{"compound": "van der Waals stack of 8 WS2 monolayers in AbA BcB CaC AbA BcB CaC AbA BcB registry", "system": "registry given bottom first, anions in caps", "method": "optB86b-vdW", "remark": "not checked against measurements; this method probably binds layers somewhat too strongly", "binding energy per interface between layers [meV/Å^2]": 25.17}